DFT results

[DFT-PBEsol] V3Cr5 in Cmmm: heat of formation = -0.08 eV atom⁻¹
[DFT-r2SCAN] Ru2Nb2C3 in C2/m, -1% biaxial strain in the (010) plane: DOS within ~0.2 eV of EF = 0.338 states/eV per atom, strain energy = 2.991 meV atom⁻¹, average of the two in-plane principal stresses (tension taken as positive) = -4.015 GPa
[SevenNet-0 (machine-learned potential)] Sc6CoSe2 in P-62m: lowest optical phonon frequency at Γ (imaginary shown as negative) = 68.63 cm⁻¹
[DFT-PBEsol] MgZn7Se8 in I-42m: heat of formation = -0.73 eV atom⁻¹
[DFT (LDA)] ScPTe in P4/nmm: volume per atom = 20.8 Å^3/atom
[DFT-r2SCAN] Sb2AsTe in R-3m: heat of formation = 0.07 eV atom⁻¹
[MS-B86bl] Fe4Ni2GaPb in P-4m2: DOS within ~0.2 eV of EF = 0.534 states/eV per atom, spin polarization near EF = -22.05 %, largest on-site spin moment = 2.798 μ_B
[DFT-PBEsol] Fe2B3 in Cmcm (remark: without LO-TO splitting): top zone-centre optical mode = 908 cm⁻¹
[DFT-r2SCAN] La4Zn4InSn3 in Pm: mean radius of the first coordination shell around the tin site = 3.201 Å
[DFT-HSE06] VMoAlGe3 in Cm: calculated band gap = 0.00 eV
[rev-vdW-DF2] Ti2VSSe5 in P3m1: heat of formation = -1.04 eV atom⁻¹
[DFT-PBEsol] SnZrO3 in Amm2: heat of formation = -2.51 eV atom⁻¹
[GW (G0W0@PBEsol)] AgSbS2 in Pnma, at 3 GPa: threshold energy for strong absorption (10 per micrometer) = 2.309 eV, power reflection coefficient at 589 nm = 36.11 %, refractive index n (λ = 589 nm) = 4.010, imaginary refractive index (589 nm) = 0.084, refractive index n (λ = 193 nm) = 1.871, imaginary refractive index (193 nm) = 1.837
[vdW-DF2] Pd6NiAg in P4/mmm, -0.5% uniaxial strain along [001] (remark: doubtful): magnetization M = 0.16 μ_B/atom
[PET-OMat-S (machine-learned potential)] Pb5MgSe6 in C2/m: volume per atom = 28.6 Å^3/atom
[DFT-r2SCAN] Zn7Cu in Fmmm (remark: doubtful: the k-mesh, or the interpolation on it, may be too coarse): DOS within ~0.2 eV of EF = 0.288 states/eV per atom
[DFT-HSE06] Hf6PdSn in P3: heat of formation = -0.27 eV atom⁻¹
[rev-vdW-DF2+SOC] U2Ni2In in P4/mbm: DOS within ~0.2 eV of EF = 2.333 states/eV per atom, largest on-site spin moment = 0.980 μ_B, largest magnitude of the atomic orbital moment μL = 1.263 μ_B
[SevenNet-0 (machine-learned potential)] TiPtNiZn in I-4m2 (remark: doubtful: it relaxed to a cell whose proportions differ from the given one's by over 8%): polycrystalline shear modulus in the Voigt-Reuss-Hill approximation = 24.19 GPa, E_VRH = 69.11 GPa, c11 = 189.5 GPa, c12 = 141.3 GPa, c13 = 152.9 GPa, c33 = 174.7 GPa
[TM] Hf6Si2BC in C2/m (remark: doubtful: it includes the strain energy of another functional's geometry): heat of formation = -0.80 eV atom⁻¹
[DFT-PBEsol] Al2Ga2S5Se in C2, -1.5% biaxial strain in the (001) plane: calculated minimum direct band gap = 1.254 eV
[HSE03] Lu4Co2NiZn in R-3m, on the lattice of Sc4Co2NiZn: DOS within ~0.2 eV of EF = 0.560 states/eV per atom
[PET-OMat-S (machine-learned potential)] HfCuIn in P-62m, +1.5% biaxial strain in the (0001) plane: strain energy = 3.651 meV atom⁻¹, average of the two in-plane principal stresses (tension taken as positive) = 1.550 GPa
[DFT-PBEsol] La2Au2CuPt3 in Cm, +2.4% biaxial strain in the (001) plane: volume per atom = 20.1 Å^3/atom
[DFT-r2SCAN] NbSe in Cmcm, on the lattice of VSe: DOS within ~0.4 eV of EF = 1.012 states/eV per atom
[DFT-HSE06] Ba2PbS3 in P-3m1, P3m1 order with 33% unlike pairs: calculated band gap = 2.83 eV
[DFT-r2SCAN] Sn3PtS7Te in R3m, +3% uniaxial strain along [0001], other dimensions held: harmonic mean of the directional hole effective masses = 0.919 m0, strain energy = 7.107 meV atom⁻¹, uniaxial stress (tension positive) = 3.134 GPa
[SevenNet-l3i5 (machine-learned potential)] BaTiSe3 in P3m1: c44 = 22.61 GPa, Poisson's ratio (Voigt–Reuss–Hill average) = 0.406, longitudinal sound velocity vl (polycrystalline) = 3.462 km s⁻¹, polycrystalline transverse sound velocity = 1.374 km s⁻¹, Debye temperature from elastic wave velocities = 153.5 K
[DFT-HSE06] SrCaAu2Ga2 in P-3m1, -3% uniaxial strain along [0001] (remark: doubtful: the k-mesh, or the interpolation on it, may be too coarse): DOS within ~0.2 eV of EF = 0.380 states/eV per atom
[BEEF-vdW] Mn5Co6In in Cmmm (remark: doubtful: it includes the strain energy of another functional's geometry): heat of formation = 0.01 eV atom⁻¹
[HSE06+D3] CH3N3O2S in P-1, +1% uniaxial strain along [001]: calculated band gap = 5.78 eV
[BEEF-vdW] In6GaAs6Sb in R3m, +3.6% biaxial strain in the (0001) plane, other dimensions held: calculated band gap = 0.00 eV